Calculated properties

* C13H10Cl2O3S (space group P-1): r2SCAN+rVV10 minimum C–H interatomic distance 1.08 Å, C–C nearest-neighbor distance 1.38 Å, minimum C–O interatomic distance 1.39 Å, minimum O–S interatomic distance 1.43 Å, minimum C–Cl interatomic distance 1.72 Å
* La2Mg4CuAu (space group Amm2, no. 38): r2SCAN meta-GGA minimum Mg–Cu interatomic distance 2.74 Å, minimum Mg–Au interatomic distance 2.79 Å, minimum La–Cu interatomic distance 2.97 Å, minimum La–Au interatomic distance 3.01 Å
* SrLa3Ni2O8 (space group Amm2, no. 38): r2SCAN+U minimum Ni–O interatomic distance 1.87 Å, minimum La–O interatomic distance 2.33 Å, minimum Sr–O interatomic distance 2.47 Å
* TiTaGaC (space group P63mc): r2SCAN meta-GGA minimum Ti–C interatomic distance 2.11 Å, minimum Ta–C interatomic distance 2.18 Å, minimum Ti–Ga interatomic distance 2.79 Å
* TlPbTeI (space group R3m, no. 160): r2SCAN+rVV10 minimum Pb–Te interatomic distance 3.13 Å, minimum Tl–Te interatomic distance 3.39 Å, minimum Pb–I interatomic distance 3.43 Å
* TlAgI3 (space group P21/m, no. 11): r2SCAN+rVV10 minimum Ag–I interatomic distance 2.74 Å, minimum Tl–I interatomic distance 3.42 Å
* Ag2MgAlTe4 (space group I-4, no. 82): r2SCAN+rVV10 minimum Al–Te interatomic distance 2.62 Å, minimum Ag–Te interatomic distance 2.75 Å, minimum Mg–Te interatomic distance 2.78 Å
* Ni3Pt (space group I4/mmm, no. 139): r2SCAN meta-GGA Ni–Ni nearest-neighbor distance 2.56 Å, minimum Ni–Pt interatomic distance 2.56 Å
* Tl4WO5 (space group I4/m): r2SCAN meta-GGA minimum W–O interatomic distance 1.92 Å, minimum Tl–O interatomic distance 2.54 Å
* HfFeAl2 (space group P21/m): r2SCAN meta-GGA minimum Fe–Al interatomic distance 2.46 Å, minimum Hf–Fe interatomic distance 2.67 Å
* CsHgInI4 (space group P21/m, no. 11): r2SCAN+rVV10 minimum In–I interatomic distance 2.72 Å, minimum Hg–I interatomic distance 3.69 Å, minimum Cs–I interatomic distance 3.84 Å
* Rb2Co2O3 (space group Pnma, no. 62): r2SCAN+U minimum Co–O interatomic distance 1.82 Å, minimum Rb–O interatomic distance 2.85 Å
* Pd8Bi2Se (space group C2/m, no. 12): r2SCAN meta-GGA minimum Pd–Se interatomic distance 2.47 Å, minimum Pd–Bi interatomic distance 2.70 Å
* CoSeI (space group Pmmn, no. 59): r2SCAN+rVV10 minimum Co–Se interatomic distance 2.38 Å, minimum Co–I interatomic distance 2.57 Å
* KNaBeBr4 (space group P21/m, no. 11): r2SCAN+rVV10 minimum Be–Br interatomic distance 2.17 Å, minimum Na–Br interatomic distance 2.92 Å, minimum K–Br interatomic distance 3.21 Å
* Fe2NiIr5 (space group I4/mmm, no. 139): r2SCAN meta-GGA minimum Fe–Ir interatomic distance 2.65 Å, Ir–Ir nearest-neighbor distance 2.65 Å, minimum Ni–Ir interatomic distance 2.65 Å
* LaIr4Zn (space group P-6m2): r2SCAN meta-GGA minimum Ir–Zn interatomic distance 2.61 Å, Ir–Ir nearest-neighbor distance 2.62 Å, minimum La–Zn interatomic distance 3.10 Å
* MgCu6Al2 (space group C2/c, no. 15): r2SCAN meta-GGA Cu–Cu nearest-neighbor distance 2.45 Å, minimum Cu–Al interatomic distance 2.48 Å, minimum Mg–Cu interatomic distance 2.61 Å
* Au6GaSn2 (space group C2/m, no. 12): r2SCAN meta-GGA minimum Au–Ga interatomic distance 2.58 Å, minimum Au–Sn interatomic distance 2.74 Å
* Ba3Cr2O8 (space group Cc, no. 9): r2SCAN+U minimum Cr–O interatomic distance 1.68 Å, minimum Ba–O interatomic distance 2.63 Å
* Ba2AuZn3Ga4 (space group P-4m2, no. 115): r2SCAN meta-GGA minimum Au–Ga interatomic distance 2.63 Å, minimum Zn–Ga interatomic distance 2.63 Å, minimum Ba–Zn interatomic distance 3.48 Å
* ScCuAu (space group I4mm, no. 107): r2SCAN meta-GGA minimum Cu–Au interatomic distance 2.80 Å, minimum Sc–Cu interatomic distance 2.81 Å
* Y4PdAg2Ga (space group R-3m, no. 166): r2SCAN meta-GGA minimum Y–Pd interatomic distance 3.04 Å, minimum Y–Ag interatomic distance 3.05 Å, minimum Y–Ga interatomic distance 3.12 Å
* Tl2CuPa2S6 (space group C2/m, no. 12): r2SCAN+rVV10 minimum Cu–S interatomic distance 2.22 Å, minimum Pa–S interatomic distance 2.64 Å, minimum Tl–S interatomic distance 3.10 Å
* Mg14NiCoO16 (space group Pmmm, no. 47): r2SCAN+U minimum Mg–O interatomic distance 2.08 Å, minimum Ni–O interatomic distance 2.09 Å, minimum Co–O interatomic distance 2.10 Å
* InBr2F (space group Immm): r2SCAN+rVV10 minimum In–F interatomic distance 2.10 Å, minimum In–Br interatomic distance 2.66 Å
* Co2NbSe3 (space group P21/m, no. 11): r2SCAN+rVV10 minimum Co–Se interatomic distance 2.39 Å, minimum Nb–Se interatomic distance 2.52 Å
* Ba8Bi5At (space group I-4): r2SCAN+rVV10 minimum Ba–Bi interatomic distance 3.48 Å, minimum Ba–At interatomic distance 3.70 Å
* SrCa2MgRh (space group P4/mmm): r2SCAN meta-GGA minimum Mg–Rh interatomic distance 2.66 Å, minimum Ca–Rh interatomic distance 2.75 Å, minimum Sr–Ca interatomic distance 3.82 Å
* K3Ac2BiS6 (space group C2/m, no. 12): r2SCAN+rVV10 minimum Bi–S interatomic distance 2.87 Å, minimum Ac–S interatomic distance 2.98 Å, minimum K–S interatomic distance 3.19 Å
* Ca2Cu3InGa4 (space group P-4m2): r2SCAN meta-GGA minimum Cu–Ga interatomic distance 2.38 Å, minimum In–Ga interatomic distance 2.66 Å, minimum Ca–Ga interatomic distance 3.17 Å
* LaSc2Ag2 (space group P4/mbm, no. 127): r2SCAN meta-GGA Ag–Ag nearest-neighbor distance 2.90 Å, minimum Sc–Ag interatomic distance 2.95 Å, minimum La–Ag interatomic distance 3.23 Å